Calculated properties

1. amorphous SiO2 surface with an OH density of 4.1 nm⁻², reaction O-H* + Hf(OtBu)4 → O-Hf(OtBu)3* + tBuOH (Hf(OtBu)4 = tetrakis(tert-butoxo)hafnium) at a full inhibitor layer of bis(dimethylamino)dimethylsilane (bound by SiMe2(NMe2)2 + H* → SiC4H12N* + C2H7N; 2.1 per nm²), 10 Pa gas pressure, 1.45 nm² cell: transition-state theory on optB88-vdW//r²SCAN+rVV10 (remark: not checked against measurements; crowded by its periodic images; one patch of a glass that a learned potential made; the slab has a lower form; with estimated vibrations) Arrhenius activation energy of the reaction from the adsorbed state (250 °C) 1.56 eV, log10 of the rate constant of the reaction from the adsorbed state in s⁻¹ (250 °C) -4.2
2. a-Si3N4 slab terminated by NH2 (4.3 nm⁻²) and NH (4.3 nm⁻²), reaction Si(nBu)(OH)3 → C4H11O3Si* + H* (by O-H scission, opening one of the surface's Si-N bonds; Si(nBu)(OH)3 = butyltrihydroxysilane), 10 Pa gas pressure, 1.16 nm² cell: transition-state theory on HSE06-D3(BJ)//r²SCAN+rVV10 (remark: r2SCAN+rVV10 missed its lab check on sticking probabilities; crowded by its periodic images; its edge-sharing tetrahedra may be unusually reactive; one patch of a glass that a learned potential made; the slab has a lower form) Arrhenius activation energy of the reaction from the adsorbed state (250 °C) 1.03 eV, log10 of the rate constant of the reaction from the adsorbed state in s⁻¹ (250 °C) 2.4, log10 of the reverse rate constant in s⁻¹ (250 °C) -1.7, log10 of the forward rate per site in s⁻¹, ignoring the reverse reaction (250 °C) 0.4